DFT results

ordered Sr0.5Ca0.5O [P-4m2, No. 115] | hybrid DFT (HSE06) (remark: doubtful: it includes the strain energy of another functional's geometry) | energy of mixing from CaO and SrO in the F-43m structure 13.76 meV/atom
SrSnO3 [R-3] | hybrid DFT (HSE06) | computed band gap 4.54 eV; vs experiment: SrSnO3 (perovskite, Pnma): optical gap = 4.06 eV